{"compound": "coincidence interface of Cu(111) with N-terminated WC-type TaN(0001)", "system": "4:3 surface unit cells, twist angle 30°, in-plane strain in TaN of -0.6% and -0.6%", "method": "RPBE", "remark": "not checked against measurements; an idealized interface", "work of separation between the interfacial Cu layer and the rest of the Cu [J/m^2]": 2.45}
{"compound": "coincidence interface of Cu(001) with TiN(001)", "system": "13:9 surface unit cells, twist angle 33.7°, in-plane strain in TiN of 1.5% and 1.5%", "method": "DFT (PBEsol)", "remark": "not checked against measurements; an idealized interface", "work of separation between the interfacial Cu layer and the rest of the Cu [J/m^2]": 3.00}